Calculated properties

formula, symmetry, system, functional, remark, result, lab value
trigonal Li2TiN2, "P-3m1, No. 164", "neutral interstitial H atom, 45-atom cell", TPSSh, "doubtful: the moment doesn't fit the electron count, so bands are partly filled on this k-mesh", calculated largest spacing between adjacent energy levels near the Fermi level 0.219 eV; calculated HOMO-LUMO energy gap ΔEHL 0.000 eV; M_tot per cell 0.750 Bohr magnetons; maximum local spin moment 0.174 Bohr magnetons, -
monoclinic Ge9Si5, "Cm, No. 8", "Sn replacing Si (site 2 of 5), 1 in 15", HSE, -, calculated largest spacing between adjacent energy levels near the Fermi level 0.998 eV; calculated HOMO-LUMO energy gap ΔEHL 0.998 eV, -
rhombohedral CdZn5S6, "R3, No. 146", "neutral interstitial H atom, 24-atom cell", LDA, -, calculated largest spacing between adjacent energy levels near the Fermi level 1.309 eV; calculated HOMO-LUMO energy gap ΔEHL 0.108 eV, -
tetragonal Ga3Al4As7, "I-4m2, No. 119", "Sn replacing Ga (site 1 of 2), 1 in 6", HSE, -, calculated largest spacing between adjacent energy levels near the Fermi level 1.567 eV; calculated HOMO-LUMO energy gap ΔEHL 0.000 eV, -
monoclinic Mg2Pb3S5, "C2/m, No. 12", "Bi replacing Pb (site 1 of 2), 1 in 12", TPSSh, doubtful, calculated largest spacing between adjacent energy levels near the Fermi level 0.579 eV; M_tot per cell 0.000 Bohr magnetons; maximum local spin moment 0.000 Bohr magnetons, -
chalcopyrite CuAlS2, I-42d, "Ni substituting for Al, 1 in 8", vdW-DF, -, calculated largest spacing between adjacent energy levels near the Fermi level 1.832 eV; calculated HOMO-LUMO energy gap ΔEHL 0.000 eV, "undoped CuAlS2 (chalcopyrite, I-42d): band gap = 3.5 eV (298 K)"
hexagonal CaGa2As2, "P6_3/mmc, No. 194", -, HSE, -, calculated largest spacing between adjacent energy levels near the Fermi level 0.466 eV; calculated HOMO-LUMO energy gap ΔEHL 0.466 eV, -
hexagonal CsGdS2, "P6_3/mmc, No. 194", "Bi replacing S, 1 in 16", DD-r2SCANH, doubtful, calculated largest spacing between adjacent energy levels near the Fermi level 0.882 eV; M_tot per cell 55 Bohr magnetons, -
triclinic Sc12Al4PO23, "P1, No. 1", -, HSE, -, calculated largest spacing between adjacent energy levels near the Fermi level 2.223 eV; calculated HOMO-LUMO energy gap ΔEHL 1.626 eV; maximum local spin moment 0.458 Bohr magnetons, -
Cu2ZnSiS4, Pmn21, "Ga substituting for Cu, 1 in 8", r2SCAN+D3(BJ)+SOC, -, calculated largest spacing between adjacent energy levels near the Fermi level 1.536 eV; calculated HOMO-LUMO energy gap ΔEHL 1.536 eV, "undoped Cu2ZnSiS4 (orthorhombic, wurtzite-derived, Pmn21): band gap = 3.25 eV"
cubic Rb2LiInF6, "Fm-3m, No. 225", "Ca replacing Rb, 1 in 8", HSE, -, calculated largest spacing between adjacent energy levels near the Fermi level 5.136 eV; calculated HOMO-LUMO energy gap ΔEHL 1.594 eV; M_tot per cell 1 Bohr magnetons; maximum local spin moment 0.211 Bohr magnetons, -
monoclinic Hg2PCl2, "C2/m, No. 12", "Ag replacing Hg (next to 1 Cl and 1 P), 1 in 12", HSE, -, calculated largest spacing between adjacent energy levels near the Fermi level 1.354 eV; calculated HOMO-LUMO energy gap ΔEHL 0.817 eV; M_tot per cell 1 Bohr magnetons; maximum local spin moment 0.308 Bohr magnetons, -